Computed values

According to GGA-PBEsol, C5Ti2W3 (Amm2) has a calculated band-gap energy of 0.00 eV. According to DD-PBE0, O3Sr (Aea2) (P = 10 GPa) has a calculated band-gap energy of 6.43 eV. According to HSE03, ordered Mg0.4Cd0.6S0.6Se0.4 (R3m) has a calculated band-gap energy of 1.74 eV. At the HSE level, AlCu2Se4Tl (I-4) shows a calculated band-gap energy of 0.85 eV. According to HSE, ordered RaSr0.5Ca0.5Br4 (C2/m) (+2% uniaxial strain parallel to [010]) has a calculated band-gap energy of 5.07 eV. According to MS1, CdCu2PbS2Se2 (Fmm2) has a calculated band-gap energy of 0.00 eV. According to OFR2, B2 cobalt monosilicide (+2.25% shear, axes [001] and [110]) has a calculated band-gap energy of 0.00 eV. At the HISS level, ordered HgS0.4Se0.4Te0.2 (R3m) shows a calculated band-gap energy of 0.00 eV.